Ga11 O48 Ti2 V11 (space group P1); r²SCAN; bulk modulus 170 GPa